r2SCAN ΔSCF on r2SCAN+rVV10 geometries run on dried a-SiO2 slab with a free OH coverage of 1.4 nm⁻² and strained Si exposed at the surface, Si atom (bonded to H and 3 C) of intact adsorbed SiHMe3, 0.69 nm⁻² coverage (remark: its lab check passed, but had no case like this; one small patch, and a learned potential made the glass; the surface is metastable, as it has a lower form; at best metastable, as a reacted form is lower) finished: core-level Si 2p3/2 binding energy (from the vacuum level of the adsorbate-free surface, calibrated to one measured line) = 107.07 eV, core-level Si 2p3/2 binding-energy shift (relative to the substrate's own line) = -1.74 eV, initial-state part of the Si 2p3/2 shift (relative to the substrate's own line) = -1.23 eV, final-state (screening) part of the Si 2p3/2 shift (relative to the substrate's own line) = -0.51 eV
PBEsol ΔSCF on r2SCAN+rVV10 geometries run on Si(100)-p(2×2) (clean, buckled dimers), surface Si atom (bonded to 3 Si, and to Si of the adsorbate; 0.3 Å below the adsorbate-free surface's top heavy atom) beside reacted SiMe2Cl2 (split into C2H6ClSi (on Si) and Cl (on Si)), 0.85 nm⁻² coverage (remark: its lab check passed, but had no case like this; other products may be lower) finished: core-level Si 2p3/2 binding energy (from the vacuum level of the adsorbate-free surface, calibrated to one measured line) = 104.40 eV, core-level Si 2p3/2 binding-energy shift (relative to the substrate's own line) = 0.06 eV